Ta-Ru compound TaRu2 (Immm) by DFT (r2SCAN) => average volume per atom 15.0 Å3/atom